DFT results

- MgZr2Au3 (space group P4/mmm): GGA-PBEsol bulk resistivity at room temperature 20 micro-ohm cm